- oxygen vacancy in amorphous InGaZnO4 (cooling rate 270 K/ps), mean over sites: DD-PBE0 (remark: a learned potential made the glass; may be too deep; leaves out levels buried in the valence band, so may be too shallow; some of its traps are shallow in r2SCAN, and may ionise in a larger cell) occupied defect Kohn–Sham eigenvalue relative to the CBM, charge 0 -2.25 eV